Computed values

We ran HSE06 hybrid DFT on a neutral vacant tellurium site (site 1 of 2) in Y8ZnP3Te4 in R-3m (32-atom cell) and found that its electronic DOS in a window of about ±0.4 eV centered on the Fermi energy is 0.437 states/eV per atom.

When the LaAlWO6 (11-20) surface in P312 (5.1 Å film) is calculated with r2SCAN meta-GGA, the electron affinity χ is 4.3 eV.